Calculated properties

crystal; case; theory; remark; polymorph energy of the bulk from which the slab was cut, measured from the monoclinic (P21/c) bulk [meV per cation]
free-standing HfO2(111) (cubic P-43m parent phase, thickness of 2 cation layers); zero adsorbate coverage; one-shot HSE06 on r²SCAN+rVV10 orbitals and geometries; not checked against measurements; 184.8